r2SCAN+rVV10//rev-vdW-DF2 predicts that the reaction Cu(hfac)(cod)(g) + 4/3 (CH3)3CNH2(g) → Cu(s) + 11/8 cyclo[CHCHCHCHCHCHCHCH](g) + 4/3 CH3C(CH2)CH3(g) + 2 CO(g) + 2/3 N2(g) + 6 HF(g) (cod: 1,5-cyclooctadiene, hfac: hexafluoroacetylacetonate) (remark: this method missed its lab check, putting depositions too far uphill) has an electronic reaction energy ΔE_r of 5.13 eV, a ΔG at 200 °C with each gas at 1 bar of -2.34 eV, a ΔG at 300 °C with each gas at 1 bar of -3.74 eV and a ΔG at 400 °C with each gas at 1 bar of -5.14 eV.

rev-vdW-DF2 gives the reaction 5/3 AlH3(N(CH3)3)(g) + WBr5(g) → W(s) + 5/3 AlBr3(g) + 5/3 N(CH3)3(g) + 5/2 H2(g) (remark: this method missed its lab check, putting depositions too far uphill) an electronic reaction energy ΔE_r of -4.04 eV, a ΔG at 200 °C with each gas at 1 bar of -6.05 eV, a ΔG at 300 °C with each gas at 1 bar of -6.44 eV and a ΔG at 400 °C with each gas at 1 bar of -6.83 eV.

r2SCAN+rVV10//rev-vdW-DF2 gives TaN(s) formation via TaBr₅(g) + 5 N₂H₄(g) → TaN(s) + 2 N₂(g) + 5 HBr(g) + 5 NH₃(g) (remark: this method missed its lab check, putting depositions too far uphill) an electronic reaction energy ΔE_r of -3.98 eV, a ΔG at 200 °C with each gas at 1 bar of -8.76 eV, a ΔG at 300 °C with each gas at 1 bar of -9.57 eV and a ΔG at 400 °C with each gas at 1 bar of -10.37 eV.

optB88-vdW//rev-vdW-DF2 predicts that the reaction MoF5(g) + 17/8 Si2H6(g) → MoSi2(s) + 1/4 SiF4(g) + 2 SiF2(g) + 51/8 H2(g) (remark: this method missed its lab check, putting depositions too far uphill) has an electronic reaction energy ΔE_r of -4.35 eV, a ΔG at 200 °C with each gas at 1 bar of -7.42 eV, a ΔG at 300 °C with each gas at 1 bar of -7.99 eV and a ΔG at 400 °C with each gas at 1 bar of -8.57 eV.

optB88-vdW//rev-vdW-DF2 gives the reaction Ru(C2H5)Cp(CO)2(g) + 5/2 HCHO(g) → Ru(s) + 7/2 C2H2(g) + 9/2 CO(g) + 4 H2(g) (remark: this method missed its lab check, putting depositions too far uphill) an electronic reaction energy ΔE_r of 10.74 eV, a ΔG at 200 °C with each gas at 1 bar of 3.78 eV, a ΔG at 300 °C with each gas at 1 bar of 2.57 eV and a ΔG at 400 °C with each gas at 1 bar of 1.36 eV.

rev-vdW-DF2 gives the reaction 2 Co(tmeda)Cl2(g) + SiCl4(g) + 4 H2(g) → Co2Si(s) + 2 tmeda(g) + 8 HCl(g) (tmeda: tetramethylethylenediamine) (remark: this method missed its lab check, putting depositions too far uphill) an electronic reaction energy ΔE_r of 2.81 eV, a ΔG at 200 °C with each gas at 1 bar of 0.48 eV, a ΔG at 300 °C with each gas at 1 bar of 0.03 eV and a ΔG at 400 °C with each gas at 1 bar of -0.42 eV.

r2SCAN+rVV10//rev-vdW-DF2 predicts that the reaction Ti(CH₃CH(CH₃)O)4(g) + 2 SiH₃CH₃(g) → TiSi₂(s) + 4 CH₃C(CH₃)O(g) + 4 H₂(g) + 2 CH₄(g) (remark: this method missed its lab check, putting depositions too far uphill) has an electronic reaction energy ΔE_r of 5.30 eV, a ΔG at 200 °C with each gas at 1 bar of 0.00 eV, a ΔG at 300 °C with each gas at 1 bar of -0.96 eV and a ΔG at 400 °C with each gas at 1 bar of -1.92 eV.